DFT results

Calculations on CaTiN2 (P4/nmm) with r2SCAN meta-GGA yield a computed energy gap of 1.18 eV.

Calculations on SnTiYKO6 (#14) with HSE06 hybrid DFT yield a computed energy gap of 4.08 eV.

With r2SCAN+rVV10, we obtain for a neutral vacancy on the Te sublattice (V_{Te}) in Bi2Ca9Te6 (#14) a ΔM_tot per vacancy of 0.00 μ_B.

Calculations on ZnLa2O2Te2 (#115) with HSEsol yield a computed energy gap of 2.42 eV.

With r2SCAN+rVV10, we obtain for BaHgSe2 (Cmc21) a formation enthalpy of -1.34 eV atom⁻¹.

With r2SCAN+rVV10, we obtain for Al2SbAs (#25) a formation enthalpy of -0.39 eV atom⁻¹.

Calculations on the (100) surface of K2In(HF2)S2 (C2221) with r2SCAN+rVV10 yield an ionisation energy of 6.25 eV.

With r2SCAN meta-GGA, we obtain for RuSnBi12Y2O24 (#148) a ρ of 8.11 g/cm³, an E_compound − E_competing phases of 71 meV/atom and a cohesion energy of 4.41 eV atom⁻¹.

Calculations on MoTi7N8 (#65) with r2SCAN meta-GGA yield a volume of 9.6 Å³/atom.

Calculations on the (331) face of RuHfTe (#216) with r2SCAN meta-GGA (remark: may be polar) yield a surface energy of 1.59 J/m^2.

Calculations on Nb4S (#129) with r2SCAN+D4 yield a formation enthalpy of -0.48 eV atom⁻¹.

Calculations on the (001) face of Ta3HfSi2 (#42) with r2SCAN meta-GGA yield a surface energy of 2.97 J/m^2.